Simulation summary

[r2SCAN] an O vacancy with added H near the interface of amorphous HfO2 on amorphous InGaZn4O7, 1.8 Å into the amorphous HfO2 from interface 1 (remark: one site in one model; one charge is only metastable; the passivant doesn't stay bonded at the defect; the defect moves or rebonds away from this site; includes a wider rearrangement of the stack; the same calculation in HSE06 missed its lab check): ε(+3/+2) − E_VBM, a-InGaZn4O7 = 4.47 eV
[TASK] N replacing O near the interface of an amorphous Al2O3 layer on amorphous InGaZn4O7, a-InGaZn4O7 side of interface 1, d = 2.2 Å (remark: one site in one model; the same calculation in HSE06 missed its lab check): ε(0/-1) − E_VBM, a-InGaZn4O7 = 1.10 eV